Formula & Case & Theory & Remark & Result \\
\hline
β-ZrF4(100) & ligand transfer F* + SiCl2(CH3)2 → Cl* + SiFCl(CH3)2, which hands Cl to a top Zr atom (originally bonded to 6 F), 1.54 nm² cell & r²SCAN+rVV10 & - & zero-point correction to the activation barrier (from the adsorbed state) 0.00 eV; zero-point correction to the transition-state energy (relative to the separated reactants) 0.03 eV; zero-point correction to the adsorption energy before reaction 0.04 eV; zero-point correction to the reaction energy (from the separated reactants to the separated products) 0.01 eV \\
Si(111) with every top Si atom bearing a single H & etch step (*Si)Ge(OH)3 + H2O(g) → *SiH + Ge(OH)4(g) (H2O breaking the last Ge-Si back bond), 1.15 nm² cell & r²SCAN+rVV10 & - & zero-point correction to the activation barrier (from the adsorbed state) -0.06 eV; zero-point correction to the transition-state energy (relative to the separated reactants) 0.05 eV; zero-point correction to the adsorption energy before reaction 0.1 eV; zero-point correction to the reaction energy (from the separated reactants to the separated products) -0.01 eV \\
hydroxylated (0001) surface of wurtzite-type ZnO, bearing 5.6 bridging OH groups per square nanometre & reaction O-H* + Sn(OMe)4 → O-Sn(OMe)3* + MeOH (first ligand exchange), 1.08 nm² cell & r²SCAN+rVV10 & other bonds change too; the polar slab has an unscreened field & zero-point correction to the activation barrier (from the adsorbed state) -0.12 eV; zero-point correction to the adsorption energy before reaction 0.10 eV \\
NiCl$_{2}$ (10$\bar{1}$4) surface & ligand transfer Cl* + HCOOH → HCOO* + HCl, which hands HCOO to a top Ni atom (originally bonded to 5 Cl), 1.44 nm² cell & r²SCAN+rVV10 & - & zero-point correction to the activation barrier (from the adsorbed state) -0.13 eV; zero-point correction to the transition-state energy (relative to the separated reactants) -0.07 eV; zero-point correction to the adsorption energy before reaction 0.06 eV; zero-point correction to the reaction energy (from the separated reactants to the separated products) -0.11 eV \\
hydroxylated α-cristobalite SiO$_{2}$(101) with 4.9 single silanols per nm² & etch step (*O)3Si(OH) + H2O(g) + H2O(g) → (*O)2Si(OH)2 + *OH + H2O(g) (H2O breaking the Si-O back bond, with a second H2O as the proton's relay), 1.63 nm² cell & r²SCAN+rVV10 & - & zero-point correction to the activation barrier (from the adsorbed state) -0.10 eV; zero-point correction to the transition-state energy (relative to the separated reactants) 0.15 eV; zero-point correction to the co-adsorption energy of both molecules before reaction 0.25 eV; zero-point correction to the reaction energy (from the separated reactants to the separated products) 0.11 eV \\
otherwise H-covered GaN(0001) & reaction NH2* + H* → NH* + H2(g) (elimination from an adsorbed fragment; the group's H leaves with the other site's H) at two neighbouring top atoms (Ga-NH2 and Ga-H), H on three top atoms in four, 1.05 nm² cell & r²SCAN+rVV10 & the surface rearranged as it relaxed & zero-point correction to the activation barrier -0.15 eV; zero-point correction to the reaction energy (to the separated products) -0.26 eV \\
Si0.5Ge0.5(100)-(2×1), with one H on each dimer atom & etch step (*Ge)2(*GeH)Si(OH) + H2O(g) → (*Ge)(*GeH)Si(OH)2 + *GeH (H2O breaking the Si-Ge back bond), at the Si that starts bonded to O at 1.66, Ge at 2.39, Ge at 2.39 and Ge at 2.46 Å, whose 2.39 Å bond breaks, 1.22 nm² cell & r²SCAN+rVV10 & one random arrangement of the alloy & zero-point correction to the activation barrier (from the adsorbed state) -0.05 eV; zero-point correction to the transition-state energy (relative to the separated reactants) 0.03 eV; zero-point correction to the adsorption energy before reaction 0.08 eV; zero-point correction to the reaction energy (from the separated reactants to the product) 0.01 eV \\
hydroxylated (0001) surface of α-Al$_{2}$O$_{3}$ with a bridging OH density of 15.3 nm⁻² & reaction O-AlMe2* + O3 → O-AlMe(CH2-OOOH)* (oxidant's insertion; following O-H* + AlMe3 → O-AlMe2* + CH4; the grafted Al is bonded to one O and one OH of the surface), 1.37 nm² cell & r²SCAN+rVV10 & an electron probably moves on adsorption; its electronic state is in doubt; the surface has already gained unpaired spins & zero-point correction to the activation barrier (from the adsorbed state) -0.13 eV; zero-point correction to the adsorption energy before reaction 0.00 eV \\
otherwise clean Ge(001)-2×1 & reaction PH2* → PH* + H* (decomposition of an adsorbed fragment; the group's H moves to a surface Ge atom that is three or more bonds from its site, and its P atom bonds to a surface Sn atom that is bonded to its site) at the two atoms of one dimer (Ge-PH2 and Sn-H), 2.56 nm² cell & r²SCAN+rVV10 & - & zero-point correction to the activation barrier -0.12 eV; zero-point correction to the reaction energy -0.02 eV \\
clean Si(001)-2x1 with its in-plane lattice constant changed by +3.0% & reaction P (second layer) + Si (top layer) → P (top layer) + Si (second layer) (direct exchange between the top two layers; the two bonded atoms swap places directly, with no adatom or vacancy to help), 2.51 nm² cell & r²SCAN+rVV10 & a bare dimer is flat rather than buckled in some state; on this stretched face a flat dimer may be lower & zero-point correction to the activation barrier -0.01 eV; zero-point correction to the reaction energy 0.02 eV \\
otherwise H-terminated GaN(0001) with one Si atom substituted at the nearest equivalent top-layer site not bonded to the reaction site & reaction NH2* + H* → NH3(g) (recombinative desorption) at two neighbouring top atoms (Ga-NH2 and Ga-H), H on three top atoms in four, 1.05 nm² cell & r²SCAN+rVV10 & the surface rearranged as it relaxed & zero-point correction to the activation barrier -0.11 eV; zero-point correction to the reaction energy (to the separated products) -0.04 eV \\
(2×1) Ge(100) with one chlorine atom chemisorbed on each atom of the surface dimers & etch step (*Ge)2(*GeCl)GeCl + H2O(g) → (*Ge)2(*GeCl)Ge(OH) + HCl(g) (H2O replacing Cl), 1.28 nm² cell & r²SCAN+rVV10 & - & zero-point correction to the activation barrier (from the adsorbed state) 0.00 eV; zero-point correction to the transition-state energy (relative to the separated reactants) 0.07 eV; zero-point correction to the adsorption energy before reaction 0.07 eV; zero-point correction to the reaction energy (from the separated reactants to the separated products) -0.07 eV \\
bare amorphous HfO2 & etch step *HfBr + HBr(g) → *HfBr-Br + H (on 1 O) (HBr splitting its H-Br bond; once the site has reacted with 1 HBr), 1.19 nm² cell & r²SCAN+rVV10 & one patch of a glass that a learned potential made & zero-point correction to the activation barrier (from the adsorbed state) 0.02 eV; zero-point correction to the transition-state energy (relative to the separated reactants) 0.06 eV; zero-point correction to the adsorption energy before reaction 0.05 eV \\
a-Ta$_{2}$O$_{5}$ with 4.7 OH/nm² & reaction O-Hf(C5H5)(NMe2)2* + H2O → O-Hf(C5H5)(NMe2)(OH)* + HNMe2 (co-reactant's ligand exchange; following O-H* + HfCp(NMe2)3 → O-Hf(C5H5)(NMe2)2* + HNMe2; the grafted Hf is bonded to one O of the surface), 1.27 nm² cell & r²SCAN+rVV10 & one patch of a glass that a learned potential made & zero-point correction to the activation barrier (from the adsorbed state) -0.07 eV; zero-point correction to the transition-state energy (relative to the separated reactants) 0.05 eV; zero-point correction to the adsorption energy before reaction 0.12 eV \\
bare Al(111) surface & etch step HBr(g) → Br (on 1 Al) + H (on 3 Al) (HBr breaking its H-Br bond), 1.10 nm² cell & r²SCAN+rVV10 & - & zero-point correction to the activation barrier (from the adsorbed state) -0.09 eV; zero-point correction to the transition-state energy (relative to the separated reactants) -0.09 eV; zero-point correction to the adsorption energy before reaction 0 eV; zero-point correction to the reaction energy (from the separated reactants to the product) 0.01 eV \\
Ti(0001) at a terrace loading of 0.8 Br/nm² & etch step *TiBr2 + *Br → TiBr3(g) (the Ti is an adatom, and takes Br from the terrace), 1.19 nm² cell & r²SCAN+rVV10 & other bonds change too; r2SCAN+rVV10's magnetism here may be an artefact & zero-point correction to the activation barrier -0.02 eV \\